Simulation summary

tetragonal Th5O8Se2 (I4/mmm) was studied in HSE, where its theoretical lowest direct bandgap equals 2.12 eV.

Within HSE, monoclinic AgBiO2 (C2/m) is found to have a theoretical lowest direct bandgap of 3.25 eV.

Within r²SCAN, monoclinic AlCrVO7 (P21/c) is found to have a theoretical lowest direct bandgap of 2.22 eV.

orthorhombic CoS3 (Pnnm) was studied in HSE, where its theoretical lowest direct bandgap equals 1.30 eV.

NaAgTe (Pnma) was studied in HSE, where its theoretical lowest direct bandgap equals 1.25 eV.

Within r²SCAN, cubic Hg2ThOF6 (Fd-3m) is found to have a theoretical lowest direct bandgap of 1.77 eV.

hexagonal Li3Nb3Se2S4 (P-62m) was studied in HSEsol, where its theoretical lowest direct bandgap equals 1.76 eV, its volumetric mass density equals 4.92 g/cc and its ΔE vs. competing phases equals 91 meV per atom.

Within HSEsol, hexagonal KSnSb (P63mc) is found to have a theoretical lowest direct bandgap of 0.77 eV, a volumetric mass density of 4.35 g/cc and a ΔE vs. competing phases of -39 meV per atom.